Calculated properties

formula; space group; case; method; remark; surface energy σ [J m⁻²]; experiment
anti-rutile Ti2N(001) slab; -; 4.6 Å thin film; PET-MAD-S 1.6 (machine-learned potential); -; 3.00; -
LiBC5(010) slab; No. 38; 15.3 Å thin film; PET-MAD-S 1.6 (machine-learned potential); -; 3.60; -
CoCu; C2/m; (100) surface, 16.2 Å film; MEAM (force field); -; 1.38; -
AgBiS(010) slab; No. 62; 8.8 Å thin film; PET-OMat-S (machine-learned potential); -; 0.30; -
6H-ZnS(10-10) slab; -; 7.5 Å thin film; MACE-MPA-0 (machine-learned potential); -; 0.76; -
CoNiSi2(110) slab; No. 25; 8.7 Å thin film; GGA-PBE; -; 1.24; -
TaTiRu2(110) slab; No. 123; 8.8 Å thin film; GGA-PBE; -; 2.25; -
InGaAsSb(11-20) slab; No. 160; 6.6 Å thin film; GGA-PBE; -; 0.35; -
MgCdTe2; I-42d; (110) surface, 11.4 Å film; GGA-PBEsol; -; 0.32; -
GeSiO4; P-421m; (100) surface, 8.6 Å film; r2SCAN meta-GGA; doubtful: it includes the strain energy of another functional's geometry; 1.27; -
δ′-NbN(10-10) slab; -; 10.1 Å thin film; GGA-PBEsol; -; 2.27; -
half-Heusler MnCoSb(110) slab; -; 4.1 Å thin film; GGA-PBE; -; 1.31; -
RuNiAl2(110) slab; No. 123; 10.5 Å thin film; PET-OMat-S (machine-learned potential); -; 1.88; -
ordered PbS0.5Se0.5(11-20) slab; No. 156; 10.4 Å thin film; optB88-vdW; doubtful: it includes the strain energy of another functional's geometry; 0.60; -
ferroelectric orthorhombic HfO2(100) slab; -; 5.2 Å thin film; GGA-PBEsol; -; 1.39; -
ordered Zr1.5Ti0.5N(010) slab; No. 38; 7.7 Å thin film; PET-OMat-S (machine-learned potential); -; 1.92; -
HfTiN(100) slab; No. 31; 6.2 Å thin film; GGA-PBEsol; -; 2.69; -
CaCdGeP2(11-20) slab; No. 186; 5.9 Å thin film; GGA-PBEsol; -; 0.73; -
TiO2(001) slab; No. 62; 9.0 Å thin film; optB88-vdW; doubtful: it includes the strain energy of another functional's geometry; 0.82; TiO2 (rutile, P42/mnm): mean surface energy 2.2 J/m² (calorimetry)
HfGa2-type TiAl2(001) slab; -; 12.0 Å thin film; GGA-PBE; -; 1.59; -
γ-AlH3(010) slab; -; 3.7 Å thin film; GGA-PBE; -; 0.43; -
Ag(001) slab; No. 225; 6.2 Å thin film; revPBE; -; 0.69; Ag (Fm-3m): mean surface energy 1.14 J/m²
KO3Br(11-20) slab; No. 160; 6.0 Å thin film; PET-OMat-S (machine-learned potential); -; 0.10; -
NbCrAlC(11-20) slab; No. 187; 6.0 Å thin film; r2SCAN meta-GGA; doubtful: it includes the strain energy of another functional's geometry; 2.35; -